Within r²SCAN+rVV10, a bilayer of α-In2Se3-type Ga2Se3 (fourfold side down) midway between AbBcA BaAcB and AbBcA CbBaC stacking (stacking notation starts at the bottom, capitals mark anions) (remark: not checked against measurements) is found to have an energy relative to AbBcA BaAcB stacking of 16.39 meV per unit cell, an interlayer spacing between the facing atomic planes of 3.373 Å and an electrostatic potential step (vacuum above minus below) of -2492.9 mV.